{"compound": "amorphous Al₀.₄₂₈₆O₀.₄₂₈₆N₀.₁₄₂₉", "system": "N interstitial", "method": "HSE06", "remark": "this method failed its lab check in oxides; a learned potential made the glass", "standard deviation over sites of the -1/-3 transition level above the valence band edge [eV]": 0.50, "standard deviation over sites of the 0/-3 transition level above the valence band edge [eV]": 0.33}
{"compound": "amorphous O₀.₆Sr₀.₂Ti₀.₂", "system": "interstitial Cu", "method": "HSE06", "remark": "this method failed its lab check; a learned potential made the glass", "standard deviation over sites of the +3/+2 transition level above the valence band edge [eV]": 0.28, "standard deviation over sites of the +2/+1 transition level above the valence band edge [eV]": 0.40}
{"compound": "amorphous O₀.₇₁₄₃Ta₀.₂₈₅₇", "system": "interstitial Fe", "method": "HSE06", "remark": "this method failed its lab check; a learned potential made the glass; the carrier often lies away from the defect", "standard deviation over sites of the +4/+3 transition level above the valence band edge [eV]": 0.26}
{"compound": "amorphous O₀.₆₆₆₇Hf₀.₃₃₃₃", "system": "interstitial H", "method": "HSE06", "remark": "this method failed its lab check; a learned potential made the glass", "standard deviation over sites of the +1/-1 transition level above the valence band edge [eV]": 0.23}